Calculated properties

O interstitial near the amorphous HfO2/amorphous InGa3Zn2O8 interface, located 0.1 Å inside the amorphous HfO2 layer from interface 2, coordinated by 1 In + 2 O at charge +2 and by 2 Ga + 1 In + 1 Zn at charge -2 / hybrid DFT (HSE06) (remark: one site in one model; shallow levels aren't counted; the defect moves or rebonds away from this site; its depth differs with its charge) / most stable defect charge state with the Fermi energy at the amorphous InGa3Zn2O8 valence-band edge: 2 e / equilibrium charge state at E_F = E_C in a-InGa3Zn2O8: -2 e